crystal, method, remark, result
SrNb2O6(101)/Te2O5(001) heterojunction, r2SCAN+rVV10 with HSE06 band edges, -, valence band offset Ev(SrNb2O6) − Ev(Te2O5) -0.08 eV; conduction band offset Ec(SrNb2O6) − Ec(Te2O5) 1.09 eV
SrF2(110)/Ag(110) stack, r2SCAN+rVV10, an idealized interface; this method failed its lab check, inverse interface capacitance (electronic and ionic response) 1.3 m²/F; interface contribution to EOT (relaxed ions) 0.4 angstrom
InPt gate electrode on a-HfSiO4, DFT-r2SCAN, a learned potential made the glass; this method failed a lab check: effective work function on HfO₂, "effective gate work function φm,eff 4.307 eV"
Nb3Si2(110)/Pb2ZrTiO6(100) [perovskite (110)] stack, r2SCAN+rVV10, -, closest atomic contact across the interface 1.71 angstrom; interfacial dipole energy 0.56 eV
ScRh3(110) on top of Dy2O3(110), r2SCAN+rVV10 with HSE06 band edges, this method failed a lab check: a barrier's change between two metals on one substrate; 4f levels left out, electron injection barrier 1.47 eV; hole injection barrier 4.02 eV
MoS2 monolayer/a-Sc0.6Zr0.4O1.7 interface, r2SCAN with hybrid band edges, a learned potential made the glass; this method failed its lab check, conduction band offset (barrier for electrons) 2.392 eV; valence band offset (barrier for holes) 1.156 eV
vertical MoTeS/PtTeS heterostructure of monolayers, r2SCAN+rVV10 with HSE06 band edges, -, conduction band offset Ec(MoTeS) − Ec(PtTeS) 0.432 eV
Hg0.125Mg0.875S0.9375Se0.0625/GaAs grown on GaAs(110), HSE06+SOC, -, valence band offset Ev(Hg0.125Mg0.875S0.9375Se0.0625) − Ev(GaAs) -2.036 eV; theoretical bandgap of Hg0.125Mg0.875S0.9375Se0.0625 3.379 eV; theoretical bandgap of GaAs 1.304 eV